Task: estimate the a collision-limit estimate on ωB97M-V//PBE0-D3(BJ) result for the gas-phase reaction AsCl2(NiPr2) → AsCl2 + NiPr2 (remark: not checked against measurements).
Answer: log10 of an upper bound on the high-pressure rate constant in s⁻¹ (200 °C) -7.0, log10 of an upper bound on the high-pressure rate constant in s⁻¹ (300 °C) -2.2 and log10 of an upper bound on the high-pressure rate constant in s⁻¹ (400 °C) 1.0

Task: estimate the r²SCAN+rVV10 result for zinc blende ZnO doped with 4.17% Cd on the cation sites (stress-free, one quasi-random Zn46Cd2O48 cell).
Answer: volume per cation site 23.69 Å³

Q: What does LAK on r²SCAN geometries give for the 90 O atoms in In-Ga-Zn oxide (amorphous, 1:1:2 metal atomic ratio) (defect-free, quenched sample 1) (remark: such values missed their lab check; a learned potential made the glass)?
A: The mean size of the quadrupole coupling C_Q of ¹⁷O (over all) is 3.28 MHz, the mean size of the quadrupole coupling C_Q of ¹⁷O (over the 40 bonded to 3 metals) is 4.32 MHz and the mean size of the quadrupole coupling C_Q of ¹⁷O (over the 50 bonded to 4 metals) is 2.45 MHz.

Task: estimate the HSE06 result for a vanadium-for-Ge substitution in cristobalite-like germanium(IV) selenide (#122) (remark: a charge may not be stable; a further charge may be stable; this method missed its lab check).
Answer: lowest stable charge -3 e

Task: estimate the ωB97M-V without VV10//ωB97X-D3(BJ) result for gaseous SbFCl (name: chlorofluoroantimony).
Answer: dipole moment 2.86 D

Task: estimate the transition-state theory on HSE06-D3(BJ)//r²SCAN+rVV10 result for the reaction N-H* + MoOCl4 → N-MoOCl3* + HCl on AlN(0001) surface terminated by NH<sub>2</sub> on three quarters of the top Al and by NH<sub>3</sub> on the remaining quarter (1.00 nm² cell, gas at 10 Pa) (remark: r2SCAN+rVV10 missed its lab check on sticking probabilities; other bonds change too; the polar slab has an unscreened field).
Answer: log10 of the reaction probability per collision (250 °C) -4.5

Q: What does PBEsol ΔSCF on r²SCAN+rVV10 geometries give for a surface Co atom (bonded to 9 Co, and to Cl of the adsorbate; 0.1 Å above the adsorbate-free surface's top heavy atom; one of 2 alike) beside intact adsorbed MoO2Cl2 on pristine Co(0001) (coverage 1.19 per nm²) (remark: its lab check passed, but had no case like this; partly dissociated, with a bond stretched by over 18%; at best metastable, as a reacted form is lower; about the mean of a spin-split line)?
A: The core-level Co 2p3/2 binding-energy shift (relative to the substrate's own line) is -0.22 eV.

Task: estimate the LAK on r²SCAN geometries result for an In atom (bonded to 6 O; 3.74 Å from the defect) at interstitial H (charge -1; as H on metal; nearest metals In at 1.9 Å, In at 2.0 Å, In at 2.8 Å, In at 2.8 Å and In at 3.3 Å) in amorphous In2O3 (remark: such values missed their lab check, which had only other elements; a learned potential made the glass; usually not the lowest form at this charge; the sign means little, as η is near 1).
Answer: quadrupole coupling C_Q of ¹¹⁵In -257 MHz

Task: estimate the transition-state theory on HSE06-D3(BJ)//r²SCAN+rVV10 result for the etch step H2O2(g) → H2O (near the surface, with no covalent bond to it) + O (on the site's own Ge and its neighbour Si), with the surface's Ge-Si (the named bond) parted (the first reaction of H2O2 near the Ge-Si dimer bond of (*Si)2(*SiH)GeH; Ge in place of the reacting Si atom) on Si(100) 2×1 with both atoms of every dimer bearing one H (1.18 nm² cell) (remark: r2SCAN+rVV10 missed its lab check on barriers; another bond may react more easily).
Answer: log10 of the rate of crossing the barrier in s⁻¹ (from the gas at 1 Torr, per free site, 25 °C) -12.7, log10 of the rate of crossing the barrier in s⁻¹ (from the gas at 1 Torr, per free site, 250 °C) -6.2, log10 of the rate of crossing the barrier in s⁻¹ (from the gas at 1 Torr, per free site, 600 °C) -2.5, log10 of the rate constant of crossing the barrier in s⁻¹ (from the adsorbed state, 25 °C) -5.7 and log10 of the rate constant of crossing the barrier in s⁻¹ (from the adsorbed state, 250 °C) 1.8

Task: estimate the r²SCAN+rVV10 result for Zn-doped rutile TiO<sub>2</sub> with 2 Zn replacing Ti and 2 O vacancies per 8 formula units (lowest arrangement found, stress-free, space group P1, the ideal rutile cell's axes a ≤ b) (remark: not checked against measurements; the rutile cell is probably only metastable).
Answer: lattice constant a 4.577 Å, lattice constant b 4.636 Å, lattice constant c 3.022 Å, volume per formula unit 32.04 Å³ and largest deviation of a cell angle from 90° 1.1 degrees

Task: estimate the DD-RSH-CAM result for a Ru<sub>Ge</sub> center in GeSi<sub>3</sub> (#115) (an ordered alloy) (remark: a further charge may be stable; this method missed its lab check).
Answer: only stable charge 0.00 e

Task: estimate the RPBE on rescaled r²SCAN geometries result for a freestanding 1.32-nm-thick (111)-oriented thin film of elemental rhodium (Rh) (#225) (6 atomic layers) (remark: functionals differ widely on its moments).
Answer: density of states at the Fermi level 1.64 states/(eV atom)

Q: What does scalar-relativistic r²SCAN give for the aluminum–rhenium neutral-atom pair in isolation (lowest electronic state found, spin-unrestricted)?
A: The expectation value of S² (2 Å apart) is 6.15 and the expectation value of S² (2.2 Å apart) is 6.30.

Q: What does r²SCAN+rVV10 give for the etch step (*Ge)(*GeH)(*Si)Si(OH) + H2O(g) → (*Ge)(*Si)Si(OH)2 + *GeH2 (H2O breaking the Si-Ge dimer bond) on (100) surface of Si<sub>0.5</sub>Ge<sub>0.5</sub> in the 2×1 reconstruction with one H at each end of every dimer (at the Si that starts bonded to O at 1.66, Si at 2.36, Ge at 2.40 and Ge at 2.46 Å, whose 2.46 Å bond breaks, 1.22 nm² cell) (remark: one random arrangement of the alloy)?
A: The length of the new Si-O bond in the product is 1.65 Å and the length of the new Ge-H bond in the product is 1.53 Å.

Q: What does LAK on r²SCAN geometries give for a Zn atom (bonded to 4 O; 2.48 Å from the defect) at an O vacancy (charge 0; the missing O was bonded to 1 Ga and 3 Zn; nearest metals Zn at 1.5 Å, Ga at 1.7 Å, Zn at 1.8 Å, Zn at 2.5 Å and Ga at 3.3 Å) in amorphous Ga-Zn-O with Ga:Zn = 1:1 (remark: such values missed their lab check; a learned potential made the glass)?
A: The quadrupole coupling C_Q of ⁶⁷Zn is 28.9 MHz.

Task: estimate the ωB97X-D3(BJ) result for the gas-phase oxidative addition Ir(C2H4)Cp + Si2H6 → Ir(C2H4)(SiH3)2Cp.
Answer: Hirshfeld charge on the Ir in the product 0.09 e